- In2GaAlP4 (indium gallium aluminum phosphide) [#8]: evGW0@PBEsol theoretical smallest direct gap 1.898 eV
- intermetallic AgCu8 [#139]: BEEF-vdW volume 13.0 Å³ per atom
- MgY2Te4 (magnesium yttrium telluride) [#166]: BEEF-vdW mean electron mass 0.46 electron masses
- intermetallic La4Pt [#10]: GAM density of states within about 0.2 eV of the Fermi level 2.331 states/eV per atom
- B2NAs [#115], -1.6% uniaxial strain along [001]: HSE06 mean transverse strain 0.352 %
- Sc3CoAl3Si2 (scandium cobalt aluminum silicide) [#189]: PBEsol elastic Debye temperature 631.4 K
- CaBi2ZrO6 (calcium bismuth zirconium oxide) [#146]: r2SCAN+D3(BJ) lowest optical phonon at the zone centre (negative if imaginary) 75.18 cm⁻¹, mean electronic relative permittivity 5.163, long-wavelength refractive index (mean over directions) 2.272, birefringence (extraordinary less ordinary index) -0.070
- Ba2TcH7 (barium technetium hydride) [#8]: PBEsol (remark: doubtful) hole mass (harmonic mean over directions) 4.100 m_e
- SrCaMo2O8 (strontium calcium molybdenum oxide) [#82]: PBEsol static permittivity 11.3
- CsCdSb (cesium cadmium antimonide) [#194]: TM energy of formation -0.35 eV per atom
- CaNbP2 (calcium niobium phosphide) [#166]: r2SCAN+SOC density of states within about 0.2 eV of the Fermi level 0.553 states/eV per atom, mean Fermi velocity 3.912 10⁵ m/s
- MgYScHfO6 [#146]: r2SCAN+rVV10 energy of formation -3.67 eV per atom